{"compound": "Bi₄Ta₂O₁₁", "space_group": "P1̄", "method": "hybrid DFT (HSE06)", "formation energy [eV/atom]": -1.93}
{"compound": "CsLiBrCl", "space_group": "P4/nmm", "method": "r2SCAN+rVV10", "formation energy [eV/atom]": -2.07}
{"compound": "Ti4GeSb2", "space_group": "I4/mcm", "method": "DFT (r2SCAN)", "formation energy [eV/atom]": -0.61}
{"compound": "CuNi₄S₈", "space_group": "F4̄3m", "method": "DFT (r2SCAN)", "formation energy [eV/atom]": -0.38}
{"compound": "RaAs8", "space_group": "P-1", "method": "DFT (r2SCAN)", "formation energy [eV/atom]": -0.34}
{"compound": "PaSb₂", "space_group": "P4/nmm", "method": "r2SCAN+rVV10", "formation energy [eV/atom]": -0.63}
{"compound": "zinc-blende GeSi", "method": "r2SCANh", "formation energy [eV/atom]": 0.01}
{"compound": "Sc₂SnSe", "space_group": "R3̄m", "method": "DFT (r2SCAN)", "formation energy [eV/atom]": -1.22}
{"compound": "YPd₅Al₂", "space_group": "I4/mmm", "method": "DFT (r2SCAN)", "formation energy [eV/atom]": -0.96}
{"compound": "Ca3ZnO", "space_group": "Cmcm", "method": "DFT (r2SCAN)", "formation energy [eV/atom]": -1.25}
{"compound": "CdZnTeSe", "space_group": "R3m", "method": "HSE06+D3", "formation energy [eV/atom]": -0.62}
{"compound": "Ti₂FeSi₂", "space_group": "C2/m", "method": "DFT (r2SCAN)", "formation energy [eV/atom]": -0.65}
{"compound": "SbTe₂", "space_group": "P3̄m1", "method": "r2SCAN+rVV10", "formation energy [eV/atom]": -0.04}
{"compound": "KTlSe", "space_group": "P2₁/m", "method": "hybrid DFT (HSE06)", "formation energy [eV/atom]": -0.82}
{"compound": "NiVO4", "space_group": "Cmcm", "method": "DFT (r2SCAN)", "formation energy [eV/atom]": -1.85}
{"compound": "Sc₄C₃", "space_group": "I4̄3d", "method": "hybrid DFT (HSE06)", "formation energy [eV/atom]": -0.59}